At the DD-r2SCAN level, an O self-interstitial (Oᵢ) in hexagonal La₂O₃ (P-3m1) (ground-state configuration in each charge state) (remark: not checked against measurements) shows a relaxation volume for q = -2, EF at the VBM of 9.4 Å3, a charge-state -2 relaxation volume, Fermi level pinned to the conduction band edge of 8.4 Å3, a change in formation energy per unit tensile biaxial strain in the (001) plane for charge state -2 with the Fermi level at the valence band maximum of -182 meV/% and a formation energy change per unit tensile strain under [100] uniaxial stress, q = -2, EF at the valence band maximum of -35 meV/%.
According to DFT-LDA, rutile TiO2 with 2 Ga for Ti and 1 O vacancy in 8 formula units (lowest arrangement found, (110) film at 0% biaxial strain, space group Cm, the ideal rutile cell's axes a ≤ b, single domain at 0 K and fixed strain) (remark: the same calculation in r2SCAN+rVV10 missed its lab check; functionals disagree on whether it's polar; for one orientation of the dopants; undoped rutile TiO2 comes out much too soft) has a directionally averaged static relative permittivity εr of 102, an out-of-plane static dielectric constant of 79.6, a static relative permittivity along the a axis of 126, a b-axis static dielectric constant of 126 and a total (ionic + electronic) dielectric constant in the c direction of 52.8.
According to PW6B95-D3(BJ)//ωB97X-D3(BJ), the reactant complex of the gas-phase abstraction Ni(EtCp)2 + H → Ni(cyclo[C(CHCH3)CHCHCHCH])(EtCp) + H2 (S = 1/2) (remark: not checked against measurements) has a H_rel (298 K, separated reactants as zero) of -69.3 kJ/mol.
At the scalar-relativistic r2SCAN level, an isolated I⁰–W⁰ atom pair (in the lowest electronic state located) shows an E(HOMO) at a distance of 1.5 Å of -3.75 eV, an E(HOMO) at a distance of 1.6 Å of -3.89 eV, an E(HOMO) at a distance of 1.8 Å of -4.05 eV, an E(HOMO) at a distance of 2 Å of -4.17 eV, an E(HOMO) at a distance of 2.2 Å of -4.42 eV and an E(HOMO) at a distance of 2.4 Å of -4.73 eV.